{"formula": "tetratantalum hafnium pentacarbide (HfTa4C5)", "sg": "C2/m, #12", "case": "-2.4% axial strain along [010] at fixed cross-section", "xc": "DFT (PBEsol)", "nearest-neighbor distance averaged over all atoms [Å]": 2.202, "minimum first-shell coordination distance d_min of Hf [Å]": 2.238, "maximum first-shell bond length around hafnium [Å]": 2.257}
{"formula": "HfW3C4", "sg": "P-43m, #215", "xc": "DFT (PBE)", "theoretical VBM–CBM gap [eV]": 0.00}
{"formula": "Sr2CoMnO5", "sg": "P4/mmm, #123", "case": "uniaxial [001] strain of -1.2%", "xc": "DFT (PBE)", "DOS near E_F (about ±0.2 eV) [states/eV per atom]": 0.669, "spin polarisation near the Fermi level [%]": -76.18, "largest local spin magnetic moment μ_spin [μ_B]": 2.938, "E_strain [meV per atom]": 1.233, "uniaxial tensile stress (negative in compression) [GPa]": -2.565}
{"formula": "ordered Cd0.5Hg0.5Se", "sg": "P-4m2, #115", "case": "biaxial ε_∥ = +1%, (001) plane", "xc": "DFT (PBEsol)", "lattice parameter a [Å]": 4.376, "c-axis length [Å]": 6.007, "mass per unit volume [g/cm3]": 6.799, "nearest-neighbor distance averaged over all atoms [Å]": 2.649, "minimum first-shell coordination distance d_min of Cd [Å]": 2.644, "maximum first-shell bond length around cadmium [Å]": 2.644}
{"formula": "Sr2RuNbO6", "sg": "I4/m, #87", "xc": "PBEsol+D3(BJ)-ATM", "volume per atom [Å3/atom]": 12.2}
{"formula": "W3MoS4Se4", "sg": "Pm, #6", "case": "uniaxial [010] strain of -0.75%", "xc": "r2SCAN+rVV10", "theoretical VBM–CBM gap [eV]": 0.84}
{"formula": "Hg4SeTe2S", "sg": "Aem2", "case": "-2.25% biaxial strain in the (001) plane, other dimensions held", "xc": "SevenNet-0 (machine-learned potential)", "E_strain [meV per atom]": 8.019, "average in-plane normal stress (+ tensile, − compressive) [GPa]": -1.848}
{"formula": "Sr2Cu3InO7", "sg": "Pmmm, #47", "xc": "DFT (PBE)", "DOS near E_F (about ±0.4 eV) [states/eV per atom]": 0.264}
{"formula": "diiron carbide (Fe2C)", "sg": "Pnnm, #58", "case": "biaxial ε_∥ = +3%, (100) plane", "xc": "BLYP", "DOS near E_F (about ±0.2 eV) [states/eV per atom]": 0.825, "spin polarisation near the Fermi level [%]": -56.21, "largest local spin magnetic moment μ_spin [μ_B]": 1.662}
{"formula": "TaNbP2", "sg": "Pmm2", "case": "-1.5% biaxial strain in the (010) plane", "xc": "DFT (r2SCAN)", "volume per atom [Å3/atom]": 15.6}
{"formula": "orthorhombic tungsten phosphide", "case": "uniaxial [100] strain of +1%", "xc": "DFT (PBE)", "DOS near E_F (about ±0.2 eV) [states/eV per atom]": 0.429, "E_strain [meV per atom]": 1.056, "uniaxial tensile stress (negative in compression) [GPa]": 2.222}
{"formula": "ordered AlP0.25As0.75", "sg": "Amm2, #38", "xc": "hybrid DFT (HSE06)", "theoretical minimum vertical band gap [eV]": 2.154}
{"formula": "Ca6BiPbN2", "sg": "Fm-3m, #225", "xc": "DFT (PBEsol)", "formation enthalpy [eV atom⁻¹]": -0.97}
{"formula": "FeSbS2Te2", "sg": "P-6m2, #187", "xc": "PET-OMat-S (machine-learned potential)", "remark": "doubtful: it relaxed to a cell whose proportions differ from the given one's by over 8%", "volume per atom [Å3/atom]": 23.3}
{"formula": "Ba2SrTi3O9", "sg": "P4/mmm", "case": "-1% uniaxial strain along [001]", "xc": "hybrid DFT (HSE06)", "theoretical minimum vertical band gap [eV]": 3.329}
{"formula": "LiPdCu", "sg": "Imma, #74", "xc": "DFT (PBEsol)", "formation enthalpy [eV atom⁻¹]": -0.16}